Task: estimate the PBEsol result for Ca2PtNi3 (R-3m).
Answer: density of states within about 0.4 eV of the Fermi level 0.754 states/eV per atom

Q: What does r²SCAN give for neutral selenium on the tellurium site in CuMnSeTe (Cm) (32-atom supercell)?
A: The density of states within about 0.4 eV of the Fermi level is 0.474 states/eV per atom, the spin polarisation near the Fermi level is -1.00 %, the net spin moment of the cell is 0.413 μB and the largest spin moment on one atom is 4.220 μB.

Q: What does TASK give for the neutral silver vacancy (next to 2 Ag, 5 Ca and 2 Sr) in SrCa3Ag4 (Pmm2) (32-atom supercell)?
A: The density of states within about 0.4 eV of the Fermi level is 0.516 states/eV per atom.

Q: What does PBEsol give for CaSc2Zn9 (C2/m)?
A: The density of states within about 0.4 eV of the Fermi level is 0.592 states/eV per atom.

Q: What does HSEsol give for a zinc-for-nickel substitution (14-fold site) in Ni3B (Cmcm) (1 of 18 replaced)?
A: The density of states within about 0.4 eV of the Fermi level is 0.374 states/eV per atom.

Task: estimate the PBEsol result for an antimony-for-phosphorus substitution (6-fold site) in MgV6P4 (P-6m2) (1 of 12 replaced).
Answer: density of states within about 0.4 eV of the Fermi level 0.810 states/eV per atom

Q: What does HSE06 give for a niobium-for-zirconium substitution in Zr2TiIr2In3 (Amm2) (1 of 6 replaced)?
A: The density of states within about 0.4 eV of the Fermi level is 0.319 states/eV per atom.

Task: estimate the r²SCAN result for a neutral Al-on-Pt antisite (next to 1 Al, 2 Ge, 4 Pt and 4 Sc) in Sc2Pt4AlGe (Amm2) (24-atom cell).
Answer: density of states within about 0.4 eV of the Fermi level 0.326 states/eV per atom

Task: estimate the r²SCAN result for neutral silver on the zinc site (site 2 of 3) in Ba2MgAg3Zn4 (P-4m2) (30-atom supercell).
Answer: density of states within about 0.4 eV of the Fermi level 0.516 states/eV per atom

Task: estimate the r²SCAN result for a boron-for-nitrogen substitution (next to 2 Hf and 4 Y) in Y4HfN5 (I4/m) (1 of 15 replaced).
Answer: density of states within about 0.4 eV of the Fermi level 0.109 states/eV per atom

Task: estimate the r²SCAN result for the neutral aluminum vacancy in HfMn4Al (F-43m) (24-atom supercell) (remark: doubtful).
Answer: density of states within about 0.4 eV of the Fermi level 0.837 states/eV per atom, spin polarisation near the Fermi level -11.42 %, net spin moment of the cell 16.99 μB and largest spin moment on one atom 2.254 μB

Task: estimate the optB86b-vdW result for an antimony-for-selenium substitution (site 4 of 4) in TaW3S4Se4 (Cm) (1 of 8 replaced).
Answer: density of states within about 0.4 eV of the Fermi level 0.257 states/eV per atom

Q: What does optB88-vdW give for Sb substituting for Si (4-fold site) in MgLa2Zn4Si3 (C222) (1 in 9) (remark: doubtful)?
A: The density of states within about 0.4 eV of the Fermi level is 0.376 states/eV per atom.

Task: estimate the HSE06 result for the neutral zirconium vacancy in Sc2ZrAl6 (P6/mmm) (54-atom supercell).
Answer: density of states within about 0.4 eV of the Fermi level 0.300 states/eV per atom

Q: What does HISS give for Zr10Mo10BC14 (P1)?
A: The density of states within about 0.4 eV of the Fermi level is 0.360 states/eV per atom.

Q: What does LDA give for Y5Ge3 (Fmmm)?
A: The density of states within about 0.4 eV of the Fermi level is 1.007 states/eV per atom.

Task: estimate the r²SCAN result for neutral copper on the lanthanum site in La2PdCu3Ge4 (P-4m2) (30-atom supercell).
Answer: density of states within about 0.4 eV of the Fermi level 0.426 states/eV per atom

Q: What does LDA give for a lead-for-aluminum substitution in Cu4Al (P213) (25% Pb substitution)?
A: The density of states within about 0.4 eV of the Fermi level is 0.233 states/eV per atom.

Q: What does HISS give for the neutral titanium vacancy in TiPd4 (I4/m) (30-atom supercell)?
A: The density of states within about 0.4 eV of the Fermi level is 0.512 states/eV per atom.

Task: estimate the LDA result for BaSr3Cu2 (C2/m).
Answer: density of states within about 0.4 eV of the Fermi level 0.706 states/eV per atom

Q: What does HSE06 give for a germanium-for-gallium substitution (9-fold site) in CaCo2Ga3 (Cmcm) (1 of 12 replaced)?
A: The density of states within about 0.4 eV of the Fermi level is 0.377 states/eV per atom.

Task: estimate the PBEsol result for a tungsten-for-nickel substitution in Cu3Au-type Ni3Sn (1 of 24 replaced).
Answer: density of states within about 0.4 eV of the Fermi level 0.750 states/eV per atom

Q: What does r²SCAN give for an iron-for-vanadium substitution (site 1 of 3) in TiV3O8 (P1) (1 of 9 replaced) (remark: doubtful: the average over energy may be far from the value at the Fermi level itself, and can even change the other way)?
A: The density of states within about 0.4 eV of the Fermi level is 0.218 states/eV per atom and the spin polarisation near the Fermi level is 65.92 %.

Q: What does HISS give for the neutral nitrogen vacancy in Ti6CN2O3 (P-1) (36-atom supercell)?
A: The density of states within about 0.4 eV of the Fermi level is 0.333 states/eV per atom.